Calculated properties

[r2SCAN] orthorhombic SrYCuSe2S (Cmcm, orthorhombic), (001) surface plane, top layer a half-occupied layer of SrCuS, then Se: Sr surface-atom displacement along the outward normal, referenced to the slab center = -0.58 angstrom, S surface-atom displacement along the outward normal, referenced to the slab center = 0.02 angstrom, Cu surface-atom displacement along the outward normal, referenced to the slab center = -0.29 angstrom
[r2SCAN+U] hexagonal copper(I) chromite (CuCrO2) (P63/mmc, hexagonal), (10-11) surface plane, top layer a half-occupied layer of O, then a half-occupied layer of CuO, a half-occupied layer of Cr, a half-occupied layer of CuO, a half-occupied layer of O and Cr: O surface-atom displacement along the outward normal, referenced to the slab center = -0.07 angstrom
[r2SCAN] tetragonal MgGa2SiN4 (I-42m, tetragonal), (102) surface plane, top layer MgGa2SiN4, then MgGa2SiN4: N surface-atom displacement along the outward normal, referenced to the slab center = 0.01 angstrom, Si surface-atom displacement along the outward normal, referenced to the slab center = -0.31 angstrom, Ga surface-atom displacement along the outward normal, referenced to the slab center = -0.22 angstrom, Mg surface-atom displacement along the outward normal, referenced to the slab center = 0.03 angstrom
[r2SCAN] tetragonal Ba2SmCu3O6 (P4/mmm, tetragonal), (103) surface plane, top layer O, then O and O: O surface-atom displacement along the outward normal, referenced to the slab center = -0.56 angstrom